First-principles data

Task: estimate the transition-state theory on optB88-vdW//r²SCAN+rVV10 result for the reaction N-H* + HfCp(NMe2)3 → N-Hf(C5H5)(NMe2)2* + HNMe2 (HfCp(NMe2)3 = (cyclopentadienyl)tris(dimethylamido)hafnium) at a full inhibitor layer of acetic acid (bound by AcOH + NH2* → C2H3O2* + NH3; 4.3 per nm²), less one molecule per cell, on NH2/NH-terminated amorphous Si3N4 (4.3 NH2/nm², 4.3 NH/nm²) (1.16 nm² supercell, gas pressure 10 Pa) (remark: not checked against measurements; its edge-sharing tetrahedra may be unusually reactive; one patch of a glass that a learned potential made; the slab has a lower form; with estimated vibrations).
Answer: Arrhenius activation energy for reaction from the adsorbed state (250 °C) 1.41 eV, log10 of the forward rate constant from the adsorbed state (s⁻¹) at 250 °C -3.2, log10 of the back-reaction rate constant in s⁻¹ at 250 °C 8.0 and log10 of the reaction probability at 250 °C -12.3